DFT results

[EV93] NiTi2O5 (Cmcm), (001) face, d_slab = 9.8 Å: largest on-site spin moment = 1.591 μB